According to r²SCAN+SOC, a neutral vacancy on the C sublattice (next to 6 Hf) in ordered Hf$_{1.5}$Zr$_{0.5}$CN (space group R3m, rhombohedral) (cell size N$_{atoms}$ = 32) has a density of states within about 0.4 eV of the Fermi level of 0.239 states/eV per atom.
According to DFT (r2SCAN), a (11$\bar{2}$0) slab of SrRuFeO$_{6}$ (space group P312, trigonal) (film thickness 5.0 Å) has a mean distance to the nearest neighbour of 1.848 Å, a distance between the film's outermost nuclei of 5.970 Å and a shortest distance between two atoms of 1.648 Å.
According to rVV10, a freestanding sheet of ordered ScSBr$_{0.5}$I$_{0.5}$ (space group Pmm2, orthorhombic) (1L) has a cleavage energy of 0.28 J/m2.
According to DFT (r2SCAN), a (100) slab of Ti$_{3}$Zr$_{2}$C$_{2}$N$_{3}$ (space group C2/m, monoclinic) (film thickness 13.5 Å) has a mean distance to the nearest neighbour of 2.098 Å, a distance between the film's outermost nuclei of 12.31 Å and a shortest distance between two atoms of 1.966 Å.
According to DFT (r2SCAN), TiAlV$_{2}$C$_{4}$ (space group C2/m, monoclinic) has a volume of 9.3 Å³/atom.
According to GW (G0W0@r²SCAN), Cs$_{2}$IrOCl$_{5}$ (space group Cmcm, orthorhombic) has a calculated widest gap near the Fermi level of 3.783 eV and a calculated gap between filled and empty levels of 3.783 eV.
At the DFT (LDA) level, substitutional Y on the Sn site in 2H-SnS$_{2}$ (1 of 9 replaced) shows a calculated widest gap near the Fermi level of 1.035 eV and a calculated gap between filled and empty levels of 0.000 eV. In the lab, undoped SnS2 (2H, P-3m1) shows a band gap of 2.2 eV (indirect).
At the r²SCAN+SOC level, a neutral C interstitial in Hf$_{3}$C$_{2}$Sb (space group P6$_{3}$/mmc, hexagonal) (36-atom simulation cell, with respect to the elemental phases) (remark: doubtful: it includes the strain energy of another functional's geometry) shows a formation energy of 1.95 eV.
According to MS1, the (110) surface of TaNbW2 (space group Fm-3m) (4.5 Å film) has a work function of 4.55 eV.
According to GAM, Zr substituting for Sc (next to 1 C, 1 N and 4 O) in Sc4CNO2 (space group I4/mmm) (1 in 16) has a density of states within about 0.4 eV of the Fermi level of 0.225 states/eV per atom.
According to hybrid DFT (HSE06), substitutional Bi on the Sr site in RaSrBr$_{4}$ (space group R$\bar{3}$m, rhombohedral) (1 of 4 replaced) (remark: doubtful: the run may have ended in a false, metastable or unconverged electronic or spin state) has a calculated widest gap near the Fermi level of 2.653 eV and a calculated gap between filled and empty levels of 0.387 eV.
According to vdW-DF3-opt1, neutral N in an interstitial position in Ti$_{3}$Mo$_{2}$Al (space group P4/mmm, tetragonal) (24-atom simulation cell, with respect to the elemental phases) (remark: doubtful: it includes the strain energy of another functional's geometry) has a formation energy of -2.34 eV.